r2SCAN+rVV10 predicts that RaAg2GeSe4 [I222, no. 23] has a normalized first moment of the occupied Se 4p projected density of states about the VBM of -3.35 eV.
r2SCAN+rVV10 predicts that CoIn2Se4 [I-4, no. 82] has a normalized first moment of the occupied Se 4p projected density of states about the VBM of -2.42 eV.
r2SCAN+rVV10 gives C7H8Br2Pd [Pnma, no. 62] a normalized first moment of the occupied Br 4p projected density of states about the VBM of -1.09 eV.
r2SCAN+U gives K2HgUI6 [R3] a normalized first moment of the occupied U 5f projected density of states about the VBM of -1.19 eV, an electron occupation of the 5p subshell per iodine atom of 5.4 and a normalized first moment of the occupied I 5p projected density of states about the VBM of -1.71 eV.
r2SCAN+rVV10 predicts that RbInGeTe3 [Cmcm, no. 63] has a normalized first moment of the occupied Ge 4s projected density of states about the VBM of -6.76 eV, an electron occupation of the 4p subshell per germanium atom of 2.0, an electron occupation of the 5s subshell per tellurium atom of 1.8, a normalized first moment of the occupied Te 5s projected density of states about the VBM of -10.76 eV, an electron occupation of the 5p subshell per tellurium atom of 4.5 and a normalized first moment of the occupied Te 5p projected density of states about the VBM of -2.18 eV.
r2SCAN meta-GGA gives BiMnIn2S6 [P-1, no. 2] a normalized first moment of the occupied In 5s projected density of states about the VBM of -6.61 eV, an electron occupation of the 5p subshell per indium atom of 1.5, an electron occupation of the 3p subshell per sulfur atom of 4.7 and a normalized first moment of the occupied S 3p projected density of states about the VBM of -2.44 eV.
r2SCAN+rVV10 predicts that BiPdCl6 [C2/m, no. 12] has a normalized first moment of the occupied Cl 3p projected density of states about the VBM of -2.88 eV.
r2SCAN+rVV10 gives K3NpSb2Te6 [C2/m, no. 12] a normalized first moment of the occupied Sb 5s projected density of states about the VBM of -8.49 eV, an electron occupation of the 5p subshell per antimony atom of 2.6, an electron occupation of the 5s subshell per tellurium atom of 1.8, a normalized first moment of the occupied Te 5s projected density of states about the VBM of -10.53 eV, an electron occupation of the 5p subshell per tellurium atom of 4.7 and a normalized first moment of the occupied Te 5p projected density of states about the VBM of -1.94 eV.